First-principles data

At the rev-vdW-DF2 level, NH<sub>2</sub>N/Ir(100) (remark: this method missed its lab check) shows a formation energy (against NH3(g) and H2(g)) of 0.73 eV.

At the r²SCAN level, La<sub>Rh</sub> in RhSi (Pnma) (remark: not checked against measurements) shows a solution energy (against bulk La and bulk Rh) of 3.46 eV.

According to transition-state theory with Eckart tunneling on ωB97M-V//ωB97X-D3(BJ), the gas-phase ligand exchange Ni(CH2CHCH2)Cp + SiCl(CH3)3 → NiCpCl + Si(CH2CHCH2)(CH3)3 (remark: not checked against measurements; needs a change of spin, so may be far slower; a path in another spin may be far faster) has a log10 of the rate constant in cm³ molecule⁻¹ s⁻¹ (100 °C, triplet path, high-pressure limit) of -35.3, a log10 of the rate constant in cm³ molecule⁻¹ s⁻¹ (200 °C, triplet path, high-pressure limit) of -30.9, a log10 of the rate constant in cm³ molecule⁻¹ s⁻¹ (300 °C, triplet path, high-pressure limit) of -28.1 and a log10 of the rate constant in cm³ molecule⁻¹ s⁻¹ (400 °C, triplet path, high-pressure limit) of -26.0.

At the ωB97M-V/SMD//B3LYP-D4 with 12 explicit outer waters level, the aqueous equilibrium [Co(H2O)6]³⁺ + C6H4N3⁻ ⇌ [Co(C6H5N3)(OH)(H2O)4]²⁺ + H2O (ligand, in any protonation state: benzotriazole) (remark: this method missed its lab check; the method's mean absolute error on like measurements is 2.5 log units) shows a log10 of the binding constant at 25 °C of 10.4 and a standard Gibbs energy of reaction at 25 °C of -59.5 kJ/mol.

According to ωB97M-V//ωB97X-D3(BJ), the gas-phase ligand-exchange reaction WOF<sub>4</sub> + SiH<sub>2</sub>I<sub>2</sub> → WOF<sub>3</sub>I + SiH<sub>2</sub>FI (remark: not checked against measurements) has a reaction enthalpy at 298 K of -13.3 kJ/mol, a Gibbs energy of reaction at 100 °C and 1 bar of -20.0 kJ/mol, a Gibbs energy of reaction at 200 °C and 1 bar of -21.8 kJ/mol, a Gibbs energy of reaction at 300 °C and 1 bar of -23.6 kJ/mol and a Gibbs energy of reaction at 400 °C and 1 bar of -25.4 kJ/mol.

At the r2SCAN on HSE06 geometries level, Be on B's site next to a vacancy of N in BN (F-43m) (charge -1, spin 1/2, about Cs symmetry, nucleus: N with 3 B at 1.52 to 1.53 Å and 1 Be at 1.70 Å, 4.06 Å from the atom with the most spin) (remark: in a test radical the isotropic part was over 25% off the all-electron value) shows an isotropic ¹⁴N hyperfine coupling a of 3.10 MHz and an axial ¹⁴N hyperfine coupling b (A∥ = a + 2b) of 0.66 MHz.

According to HSE, Mn<sub>Si</sub> in zincblende SiGe (an ordered alloy, charge -1, spin 2, about Cs symmetry, nucleus: Ge with 3 Si at 2.37 to 2.39 Å and 1 Mn at 2.52 Å, 2.52 Å from the atom with the most spin) (remark: may be spin-contaminated; the isotropic part lacks core polarization) has an isotropic ⁷³Ge hyperfine coupling a of 15.1 MHz and an axial ⁷³Ge hyperfine coupling b (A∥ = a + 2b) of 3.45 MHz.

At the r2SCAN+rVV10 level, the reaction O-AlMe2* + MeOH → O-AlMe(OMe)* + CH4 (co-reactant's ligand exchange; following O-H* + AlMe3 → O-AlMe2* + CH4; the grafted Al is bonded to one O and one OH of the surface) on α-cristobalite SiO2(101) with 4.9 single silanols per nm² (1.63 nm² cell) shows a lower bound on the transition state's imaginary frequency of 1140 cm-1.